compound  symmetry  case  functional  average outward breathing displacement of the defect's nearest neighbours [angstrom]  largest displacement magnitude among host-lattice atoms [angstrom]
CuRhF6  P-31c  neutral Cu vacancy, 48-atom cell  r2SCAN  0.057  0.092